Within DFT-HSE06, orthorhombic Al₅Ru₆Si (space group Cmmm, No. 65) is found to have a D(E) averaged from about 0.4 eV below to about 0.4 eV above E_F of 0.534 states/eV per atom.
tetragonal BiOPSr₄ (space group I4mm, No. 107) was studied in DFT-PBEsol, where its volume per atom equals 28.7 Å³ per atom.
orthorhombic MoNb₁₅ (space group Cmmm, No. 65) was studied in MACE-MPA-0 (machine-learned potential), where its volume per atom equals 18.0 Å³ per atom.
Within DFT-PBEsol, Y2AuPd3 (space group P4mm) (+1.5% uniaxial strain along [100], other dimensions held) is found to have an E_strain of 1.822 meV/atom and a uniaxial stress (tension positive) of 2.031 GPa.